{"compound": "LaIn3Cu4O8", "space_group": "R-3m", "method": "DFT-HSE06", "remark": "doubtful: it includes the strain energy of another functional's geometry", "energy of mixing from LaCuO2 and InCuO2 in the R-3m structure [meV/atom]": 51.12}